DFT results

- ordered ZnSe0.25S0.75 (#215), Si substitutional on Zn (SiZn), an ordered alloy: r2SCAN meta-GGA Bader charge of the Si atom in charge state +2 2.56 e, Bader charge of the Si atom in charge state 0 0.96 e